* Ag2AuIn (P4/mmm): DFT-HSE06 formation energy from the elements -0.1 eV per atom
* hexagonal Ni$_{2}$GaGe (P6$_{3}$/mmc): DFT (LDA) (remark: doubtful: it includes the strain energy of another functional's geometry) formation energy from the elements -0.3 eV per atom